With r2SCAN, we obtain for Fe1 Ga1 Li2 O4 in P2/m, No. 10 a largest site-resolved magnetic moment of 3.93 μB, a magnetization of 0.00 T and an energy gain of the FM state over the most stable alternative spin configuration of -11 meV per magnetic atom.
With r2SCAN+U, we obtain for O3 V1 Zn1 in C2/c, No. 15 (remark: the magnetic order is undecided) a largest site-resolved magnetic moment of 0.82 μB, a magnetization of 0.22 T and an energy gain of the FM state over the most stable alternative spin configuration of 1 meV per magnetic atom.
Calculations on Co3 Ga2 Zr1 in P-3m1, No. 164 with r2SCAN yield a largest site-resolved magnetic moment of 1.21 μB, a magnetization of 0.00 T, an absolute DOS spin polarization at E_F of 0.00 % and an energy gain of the FM state over the most stable alternative spin configuration of -41 meV per magnetic atom.
With r2SCAN, we obtain for Hf12 O32 Sn3 Tc1 in C2, No. 5 (remark: the magnetic order is undecided) a largest site-resolved magnetic moment of 1.77 μB, a magnetization of 0.06 T and an energy gain of the FM state over the most stable alternative spin configuration of 0.0 meV per magnetic atom.
Calculations on rutile rhodium(IV) oxide with r2SCAN (remark: the magnetic order is undecided) yield a largest site-resolved magnetic moment of 0.32 μB, a magnetization of 0.26 T, an absolute DOS spin polarization at E_F of 21 % and an energy gain of the FM state over the most stable alternative spin configuration of 0.2 meV per magnetic atom.
Calculations on Ni5Ir in C2/m with PBEsol yield a largest site-resolved magnetic moment of 0.60 μB, a magnetization of 0.54 T, an absolute DOS spin polarization at E_F of 38 % and an energy gain of the FM state over the most stable alternative spin configuration of 7 meV per magnetic atom.
Calculations on Mo1 O4 Sr2 in Cmce, No. 64 with r2SCAN+U+rVV10 yield a largest site-resolved magnetic moment of 0.99 μB, a magnetization of 0.00 T and an energy gain of the FM state over the most stable alternative spin configuration of -77 meV per magnetic atom.
Calculations on La1 O6 Pa2 in Immm, No. 71 with HSE06 (remark: the magnetic order is undecided) yield a largest site-resolved magnetic moment of 0.41 μB, a magnetization of 0.00 T and an energy gain of the FM state over the most stable alternative spin configuration of -2 meV per magnetic atom.
Calculations on La2URu2 in P4/mbm with r2SCAN yield a largest site-resolved magnetic moment of 1.18 μB, a magnetization of 0.00 T, an absolute DOS spin polarization at E_F of 0.00 % and an energy gain of the FM state over the most stable alternative spin configuration of -15 meV per magnetic atom.
Calculations on ZrAuAl in Pnma with r2SCAN yield a largest site-resolved magnetic moment of 0.29 μB, a magnetization of 0.11 T, an absolute DOS spin polarization at E_F of 20 % and an energy gain of the FM state over the most stable alternative spin configuration of 13 meV per magnetic atom.
With r2SCAN, we obtain for MnCuGa in Imma a largest site-resolved magnetic moment of 4.01 μB, a magnetization of 0.00 T, an absolute DOS spin polarization at E_F of 0.00 % and an energy gain of the FM state over the most stable alternative spin configuration of -103 meV per magnetic atom.
Calculations on Ba8 La15 O32 W1 in R-3m, No. 166 with HSE06 (remark: the magnetic order is undecided) yield a largest site-resolved magnetic moment of 1.48 μB and a magnetization of 0.03 T.